Calculated properties

BN (space group F-43m), interstitial P, charge +3 by PBEsol (partly with r2SCAN force constants) + T-matrix (remark: not checked against measurements; the defect's scattering is probably a little low; a charged defect's resonance can depend on the cell's size; from a small supercell, whose images affect the defect strongly) => minimum resonant phonon-scattering frequency, sharp or broad, from the phase shifts δ(ω) 9.2 THz
surface reaction MoCl4_ads → MoCl3_ads + Cl_ads on Mo(321) with 7.2 × 10¹⁴ cm⁻² of preadsorbed CH3, slab cell with a surface area of 1.11 nm² by optB88-vdW//rev-vdW-DF2 (remark: the same calculation in rev-vdW-DF2 missed its lab check on clean surfaces' barriers; the saddle has no imaginary mode on a rigid slab; the layer rearranges into a higher form than its reference, and a lower one may exist; the search may have missed a lower arrangement of the layer) => transition-state energy referenced to the vapor-phase reactant -2.71 eV, transition-state destabilisation relative to the clean surface, both energies referenced to the gas (positive = less stable) 3.11 eV
Cu replacing Ga, plus added H, near the interface of an amorphous SiO2 layer on amorphous InGaZnO4, at a depth of 2.8 Å in amorphous InGaZnO4 from interface 1 by HISS (remark: one site in one model; not checked against measurements) => E_b(H) at constant q = +2 (vs. free H atom, E_b > 0 means bound) 5.29 eV, E_b(H) at constant q = +1 (vs. free H atom, E_b > 0 means bound) 4.11 eV, E_b(H) at constant q = 0 (vs. free H atom, E_b > 0 means bound) 4.91 eV
wurtzite gallium mononitride, Li_Ga-Sc_Ga, charge -1, spin 1/2, about C1 symmetry, nucleus: Li with 4 N at 1.95 to 2.36 Å, part of the defect, 2.36 Å from the atom with the most spin by PBEsol on HSE06 geometries => ⁷Li isotropic hyperfine coupling constant -3.83 MHz, dipolar HFCC A_dip of ⁷Li (A∥ = A_iso + 2A_dip) 1.74 MHz, e²qQ/h for ⁷Li -0.29 MHz, N↑ − N↓ in the atom's Voronoi cell 0.017 electrons
Ti2N (space group P42/mnm), K migration by the vacancy mechanism, on Ti's site, paired with a vacancy of Ti by DFT-r2SCAN (remark: not checked against measurements; activation energies built on it missed their lab check) => activation energy for migration in the [001] direction 3.04 eV, E_m (3D), upper bound 3.61 eV, maximum saddle-point energy of the dopant-moving jumps, with the lowest dopant–vacancy pair as zero 3.04 eV
amorphous In-Ga-Zn oxide (In:Ga:Zn = 1:1:2), In atom (bonded to 5 O; to 6 O without the defect; 2.95 Å from the defect) at interstitial H (charge -1; as a hydroxyl; nearest metals Zn at 2.5 Å, Zn at 2.6 Å, Ga at 2.7 Å, In at 2.9 Å and Zn at 3.0 Å) by LAK on r2SCAN geometries (remark: such values missed their lab check, which had only other elements; a learned potential made the glass; metals trap two of the electrons, and in HSE06 such forms are almost never as stable as charge +1; includes a lasting rearrangement of the glass) => ¹¹⁵In quadrupolar coupling constant C_Q -237 MHz
LuPdGe (lutetium palladium germanide) (space group Imm2), r2SCAN-relaxed structure, a < c < b by PBEsol + Boltzmann transport with a constant mean free path (remark: not checked against measurements) => transverse ordinary magnetoresistance Δρ/ρ_0 (three-axis mean, B × mean free path = 100 T·nm) 3.8 %, transverse ordinary magnetoresistance Δρ/ρ_0 (three-axis mean, B × mean free path = 1000 T·nm) 100 %, orbital Δρ_∥/ρ_0 averaged over three axes at Bℓ = 100 T·nm 1.5 %, orbital Δρ_∥/ρ_0 averaged over three axes at Bℓ = 1000 T·nm 25 %
Al(acac) adsorbed on Al-terminated NiAl(100), acac: acetylacetonate by rev-vdW-DF2 => nearest-neighbour distance from adsorbate Al to surface Al 2.75 Å, smallest bond length between C of the adsorbate and Al of the surface 2.17 Å, smallest bond length between O of the adsorbate and Al of the surface 1.85 Å, longest C-C bond length in the adsorbate 1.52 Å, longest aluminum-oxygen bond length in the adsorbate 1.94 Å, longest carbon-oxygen bond length in the adsorbate 1.50 Å
a-InZnO (In:Zn = 1:5), Zn atom (neighbours O at 1.95, 1.96, 2.05, 2.12 and 2.45 Å; nearest metal Zn at 2.87 Å; 5.66 Å from the defect) at an O vacancy holding one H (charge 0; as H on metal; the missing O was bonded to 3 In; nearest metals In at 2.1 Å, In at 2.2 Å, In at 2.8 Å, In at 3.5 Å and Zn at 3.6 Å) by HSE06 on r2SCAN geometries (remark: not checked against measurements; a learned potential made the glass; it may ionize in a larger cell; the isotropic part lacks core polarization; this form is never the stable one in HSE06) => isotropic ⁶⁷Zn hyperfine coupling constant 7.5 MHz, ⁶⁷Zn hyperfine tensor eigenvalue closest to zero 6.8 MHz, ⁶⁷Zn HFC tensor principal value of intermediate magnitude 7.0 MHz, largest-magnitude ⁶⁷Zn A-tensor principal component 8.6 MHz
reaction Ni(acac)2(g) + 4/3 Al(CH3)3(g) → Ni(s) + 4/3 Al(acac)(CH3)2(g) + 2/3 CH3C(CH2)OH(g) + 7/6 C2H4(g) + 1/3 CO2(g), acac: acetylacetonate by r2SCAN+rVV10//rev-vdW-DF2 (remark: this method missed its lab check, putting depositions too far uphill) => electronic contribution to the reaction energy -1.85 eV, Δ_rG at 200 °C, p_i = 1 bar for every gas -2.61 eV, Δ_rG at 300 °C, p_i = 1 bar for every gas -2.77 eV, Δ_rG at 400 °C, p_i = 1 bar for every gas -2.92 eV
Ta5N6 (tantalum nitride) (space group P63/mcm), interstitial vanadium by PBEsol on r2SCAN geometries (remark: not checked against measurements) => heat of solution of V from bulk vanadium 0.99 eV
gas-phase CoCl2···Si2H6 adduct formed prior to ligand exchange to CoHCl and SiH3SiH2Cl, total spin 3/2 by ωB97X-D3(BJ) => Si–Cl distance (bond formed in the reaction) 3.36 Å, Mayer bond order (MBO) of the Si–Cl bond created during the reaction 0.04
diamond cubic elemental silicon, Au_Si-Na_i, total magnetic moment 1 μB for q = +1 and 0 μB for q = 0 by DFT-r2SCAN (remark: the spin is unsure; other motions may carry the capture; from an extrapolated curve; such barriers missed their lab check, and real ones can be far lower) => ΔE_b for e⁻ capture (Marcus), initial charge state +1 0.69 eV
ruthenium monoaluminide (RuAl) (space group Pm-3m), silicon diffusion by exchange with a vacancy, from Si_Ru plus V_Ru, ground-state pair has Si moved to the Al sublattice, rich-limit chemical potentials from the elements or vanishing vacancy formation energy, competing compounds neglected by DFT-r2SCAN (remark: this method missed its lab check; diffusion in real samples may be far faster) => diffusion activation energy at the equilibrium vacancy concentration under Ru-rich conditions 2.83 eV, diffusion activation energy at the equilibrium vacancy concentration under Al-rich conditions 1.41 eV
a-GaZnO (Ga:Zn = 2:1), O atom (bonded to 3 Ga; 3.63 Å from the defect) at an O vacancy (charge +2; the missing O was bonded to 2 Ga and 1 Zn; nearest metals Zn at 2.2 Å, Ga at 2.9 Å, Ga at 3.4 Å, Ga at 3.4 Å and Zn at 3.4 Å) by DFT-r2SCAN (remark: not checked against measurements; a learned potential made the glass; includes a lasting rearrangement of the glass; without the cell's charged background, about 0.2 eV higher per unit of positive charge; with the core hole its sign may differ) => O 1s BE shift (initial state only) vs. mean O BE of the defect-free film 0.25 eV, initial-state contribution to the O 1s binding energy shift, referenced to the same atom with no defect present -0.55 eV
bixbyite yttrium(III) oxide, Co_Y, charge +2, spin 3, on the Y site with 6 O at a mean 2.28 Å, about C1 symmetry, nucleus: Co with 4 O at 1.83 to 1.85 Å, part of the defect and with the most spin by DFT-HSE06 (remark: a lower, rearranged state exists) => N↑ − N↓ in the atom's Voronoi cell 3.306 electrons, N_s↑ − N_s↓ in the atom's PAW sphere -0.014 electrons, p-projected spin magnetization within the atom's PAW sphere 0.060 electrons, d-orbital spin population in the atom's PAW sphere 3.228 electrons
zinc telluride (ZnTe) (space group F-43m), tellurium monovacancy (V_Te), net charge +2 per defect, number density 1 x 10^20/cm^3, scattering by free charge carriers excluded by HSE06 (partly with r2SCAN force constants) + T-matrix and Boltzmann transport (remark: the same calculation in r2SCAN missed its lab check on dopants that give free carriers; the defect's scattering is probably a little low; a lower structure may have been missed; this charge state may not be the stable one) => suppression of the phonon thermal conductivity at 300 K 65 %, Δ(1/κ) at 300 K 100 m K/kW
cubic aluminium antimonide, C_Al, net charge -1 per defect, number density 1 x 10^20/cm^3, scattering by free charge carriers excluded by r2SCAN + T-matrix and Boltzmann transport (remark: this method missed its lab check on dopants that give free carriers; the defect's scattering is probably a little low) => lattice thermal conductivity κ_L at 300 K including only the force-constant perturbation of the defect 32.0 W/m-K
the reaction SiHI* → SiI* + H* on Si/Ti-terminated Ti5Si3(0001) by rev-vdW-DF2 (remark: not checked against measurements; the program warned about an electronic state) => ΔE of reaction with adsorbates at infinite separation -0.58 eV
the aqueous half-reaction [VOF3(HF)(H2O)] + e⁻ ⇌ [VF4(OH)(H2O)]⁻ by ωB97M-V/SMD//B3LYP-D4 with no outer waters and a literature proton hydration energy (remark: this method missed its lab check; the method's mean absolute error on like measurements is 0.49 V) => E°_red (vs. SHE) 1.42 V
CH3CHOH adsorbed on Ir(111) precovered with 7.8 CO per nm², 1.03 nm² cell by r2SCAN+rVV10//rev-vdW-DF2 (remark: the same calculation in rev-vdW-DF2 missed its lab check on clean surfaces; the layer rearranges into a higher form than its reference, and a lower one may exist) => formation energy (gas-phase references: CH4, H2O, H2) 1.56 eV, E_ads − E_ads(clean surface), positive if weaker 0.45 eV
sublimation 1/2 Ga2(C5H9O2)2(C4H9)4(s) → GaC13H27O2(g) (C5H9O2 has SMILES [O-]CC1CCCO1, C4H9 has SMILES [CH2-]C(C)C), molecular crystal, P-1, Z = 1 per primitive cell, hypothetical packing taken from the Al analogue by r2SCAN-D4//rev-vdW-DF2 (remark: the same calculation in rev-vdW-DF2 missed its lab check on differences between like compounds) => static-lattice sublimation energy 147.3 kJ mol⁻¹, Δ_subH at 298 K 142.9 kJ mol⁻¹
perovskite-phase SrZrO3 with 1 magnesium and 2 tantalum co-substituted for zirconium in every 8 formula units, most stable configuration found, fully relaxed, P-1 symmetry, pseudocubic a ≤ b ≤ c by PBEsol on r2SCAN+rVV10 geometries (remark: not checked against measurements) => mean Z*_aa(O) -2.75 e, average Born effective charge of O along the b axis -2.73 e, average Born effective charge of O along the c axis -2.75 e
an extra H atom in amorphous Ta75Si25, in one cell, at the highest saddle of the easiest endless path, with nearby atoms Ta 1.85, Ta 1.89, Ta 1.91 Å away, without zero-point energy by PBEsol on rescaled r2SCAN geometries (remark: the same calculation in r2SCAN missed its lab check on diffusion barriers; for H in metallic glasses such barriers are mostly above the measured ones; a learned potential made the glass) => E_a for permeation from H2(g) per atom -0.05 eV, diffusion activation energy E_D 0.50 eV
Aurivillius-phase strontium bismuth tantalum oxide (space group Cmc21), Al_Sr by DFT-r2SCAN => Bader charge on Al for defect charge state q = +1 2.57 e
SiF3-CH=CH2 Si-C bond cleaved by HF2⁻ in water (cluster model of an as-made or plasma-treated low-k film), extra explicit waters: 3, etchant: 1 M, mechanism: associative by DLPNO-CCSD(T)/CBS//B3LYP-D4 plus ωB97M-V/SMD solvation (remark: this method missed its lab check) => ΔG of the reactant complex vs. separated reactants (25 °C) 28.3 kJ mol⁻¹, free energy of intermediate 1 (adduct) at 25 °C with respect to the separated reactants -4.4 kJ mol⁻¹, ΔG_TS2 (Si-F bond forming + H transfer, T = 25 °C, relative to the free reactants) 28.9 kJ mol⁻¹, Gibbs free energy of the second intermediate (adduct) relative to the separated reactants at 25 °C 22.0 kJ mol⁻¹, third-transition-state Gibbs energy measured from the separated reactants, for breaking of the Si-C bond and transfer of H, 25 °C 89.6 kJ mol⁻¹, ΔG of the product complex vs. separated reactants (25 °C) -131.7 kJ mol⁻¹
dissociation Si3H8* → SiH3SiH2SiH2* + H* on the mixed Ni/Si-terminated NiSi(111) surface precovered with 1.9 dmap per nm², 1.54 nm² cell, dmap: 1-dimethylamino-2-propoxide by rev-vdW-DF2 (remark: this method missed its lab check on clean surfaces' barriers; the layer has a lower arrangement that the search missed; getting through the layer probably has a higher barrier; no saddle, as the path falls straight to the products) => E_max of the proposed path vs. gas-phase reactant -0.49 eV
ordered Hf0.5Zr0.5O2 (space group Pc), Rh_Hf, polar orthorhombic phase, Hf and Zr in alternate (001) planes, charge +1, spin 1, about C1 symmetry, nucleus: O with 1 Rh at 1.96 Å and 2 Zr at 2.06 to 2.21 Å, 1.96 Å from the atom with the most spin by PBEsol on HSE06 geometries => ¹⁷O isotropic hyperfine coupling constant -5.71 MHz, axial component of the ¹⁷O hyperfine tensor, (A∥ − A_iso)/2 -4.95 MHz, C_Q(¹⁷O) -6.71 MHz, N↑ − N↓ in the atom's Voronoi cell 0.055 electrons
CoSi2(110) slab with one Ge atom substituted at the Co site 3.8 Å below its Co/Si-terminated surface by rev-vdW-DF2 => vertical offset of Ge above the highest atoms of the clean substrate -3.65 Å, shift of Ge from its lattice site 0.14 Å, closest germanium–silicon contact distance 2.52 Å, Bader effective charge of Ge -0.66 e, largest host-lattice atomic displacement u_max 0.38 Å
reaction SiF3-OGa(OH)2(H2O) + HF2⁻ (aqueous Si–O cleavage, Ga silicate cluster model), extra explicit waters: 3, etchant: 1 M, mechanism: associative by ωB97M-V/SMD//B3LYP-D4 (remark: this method missed its lab check; the change with temperature is unreliable; the metal has fewer neighbors than in many solids, so may react far more easily than its film; the metal may hold too few waters; forms with a further bridge, which can be much lower, were left out) => maximum Gibbs energy rise from the reactants or any minimum to a later transition state at 80 °C 48.5 kJ mol⁻¹, log10 of the Eyring rate constant per bond (s⁻¹) at 80 °C and 1 M etchant 5.7
clean (111) surface of bixbyite Sc2O3, reaction Sc* + NbCl5(g) → [1 Nb in Sc's place, with 2 Cl adsorbed]* + ScCl3(g) at a top Sc atom (originally bonded to 5 O), 1.67 nm² slab cell by r2SCAN+rVV10 (remark: not checked against measurements) => ΔE_conv -3.33 eV
methyl-terminated OSG (SiCOH) with Me/Si = 1.0 (Si22C22O33H66 cell), reaction Si-CH3 + HBr → Si-Br + CH4 of one molecule with one Si-CH3 bond, 1.84 Å Si–C bond, the one site taken for a low TS, attacked Si neighbours 3 O and 1 C, leaving C neighbours 3 H and 1 Si, 111°, 111° and 112° to the bond, molecule absent by r2SCAN+rVV10 (remark: the glass is a bond-switching model) => Bader atomic charge Q of the attacked silicon centre 3.14 e, atoms-in-molecules (AIM) net charge of the leaving carbon -0.73 e